DFT results

r²SCAN+rVV10 gives Cd(0001) on ZrO2(001) (tetragonal zirconia structure) (remark: this method failed a lab check: a work of adhesion's change between two substrates) a work of separation of 0.530 J/m², a work of adhesion (at most twice the metal's surface energy) of 0.528 J/m² and a contact angle of 81.4 degrees.